Computed values

| Compound | Functional | r(In-I), leaving ligand, reactant geometry [angstrom] | Cumulative Wiberg-Mayer bond order of the leaving ligand to the remaining fragment | Inverse compliance constant of the breaking bond [N/m] | Q$_{Bader}$(L), L = leaving ligand, reactant geometry [e] | Electronic dissociation energy to unrelaxed fragments [kJ mol⁻¹] |
|---|---|---|---|---|---|---|
| gas-phase reaction InMe2I → InMe2 + I | PBE0-D3(BJ) | 2.706 | 1.00 | 123 | -0.54 | 352 |